Simulation summary

| formula | system | functional | remark | result |
|---|---|---|---|---|
| interstitial O near the interface of amorphous La2O3 on amorphous SiO2 | 1.8 Å into the amorphous La2O3 from interface 1, bonded to 4 La at charge +2, bonded to 4 La at charge -2 | hybrid DFT (HSE06) | one site in one model; a metastable level; the defect moves or rebonds away from this site; not converged with the cell's size; this method missed its lab check; includes rebonding | vertical level above valence band of amorphous La2O3 (charge +1 to 0) 2.91 eV; relaxation energy after the vertical transition (charge +1 to 0) 2.09 eV; mass-weighted displacement ΔQ between the charge states (+1/0) 12.6 amu^½ Å |
| interstitial H near the interface of amorphous La2O3 on amorphous HfO2 | 0.1 Å into the amorphous La2O3 from interface 1, bonded to 1 O at charge +1, bonded to 1 Hf + 2 La at charge -1 | hybrid DFT (HSE06) | one site in one model; a metastable level; the H stays a proton, with its electrons on the stack's own atoms; this method missed its lab check | vertical level above valence band of amorphous La2O3 (charge 0 to +1) 3.01 eV; relaxation energy after the vertical transition (charge 0 to +1) 1.19 eV; mass-weighted displacement ΔQ between the charge states (+1/0) 4.8 amu^½ Å |